When Y₂Sc₄AlInN₈ (P1̄, #2) is calculated with PW91 (remark: doubtful: it includes the strain energy of another functional's geometry), the alloy formation enthalpy from the C2/m parent compounds YSc₂InN₄ and YSc₂AlN₄ is 9.007 meV/atom.